formula & space group & method & interband absorption edge [eV] & total solar absorptance of an opaque surface [%] & VLT (10 nm film) [%] & hyperbolic window width [eV] & mean imaginary part of the interband dielectric function from 800 to 2500 nm \\
\hline
rhombohedral CSScY & R3m & r2SCAN & 0.51 & 65 & 41 & 0.00 & 6.0 \\
orthorhombic CuP₃Si₂ & Imm2 & r2SCAN & 1.71 & 64 & 44 & 0.00 & 0.53 \\
WMoTeSe2S & P3m1 & r²SCAN+rVV10 & 1.11 & 60 & 29 & 0.00 & 1.2 \\
PdGeSe & Pca21 & r2SCAN & 0.43 & 47 & 15 & 0.00 & 15 \\
LaTe2 & Pma2 & r²SCAN+rVV10 & 0.48 & 56 & 53 & 0.00 & 25 \\